{"formula": "As2 Be1", "sg": "I4_122, No. 98", "xc": "r²SCAN", "hole effective mass in the heaviest direction [m_e]": 0.26, "separation ΔE between the top valence band and the next lower band at the hole band edge [eV]": 1.18, "minimum splitting between the top two valence bands near the VBM [eV]": 0.89, "splitting between the spin-up and spin-down valence band maxima [eV]": 0.00}
{"formula": "BaTe3O7", "sg": "P21/c", "xc": "r²SCAN", "hole effective mass in the heaviest direction [m_e]": 23.66, "separation ΔE between the top valence band and the next lower band at the hole band edge [eV]": 0.13, "minimum splitting between the top two valence bands near the VBM [eV]": 0.00, "splitting between the spin-up and spin-down valence band maxima [eV]": 0.00}